We ran scalar-relativistic LDA on an isolated N⁰–Sn⁰ atom pair (lowest electronic state found, relative to the separate atoms) (remark: not checked against measurements) and found that its pair potential V(r) at r = 0.15 Å is 11415.3 eV, its pair potential V(r) at r = 0.2 Å is 6639.6 eV, its pair potential V(r) at r = 0.25 Å is 4118.3 eV, its pair potential V(r) at r = 0.3 Å is 2695.8 eV, its pair potential V(r) at r = 0.35 Å is 1859.3 eV and its pair potential V(r) at r = 0.4 Å is 1338.1 eV.
When an isolated He⁰–Y⁰ atom pair (lowest electronic state found) is calculated with scalar-relativistic r²SCAN, the E_HOMO at R = 0.07 Å is -4.21 eV, the E_HOMO at R = 0.1 Å is -4.03 eV, the E_HOMO at R = 0.125 Å is -3.94 eV, the E_HOMO at R = 0.15 Å is -4.06 eV, the E_HOMO at R = 0.2 Å is -3.91 eV and the E_HOMO at R = 0.25 Å is -3.90 eV.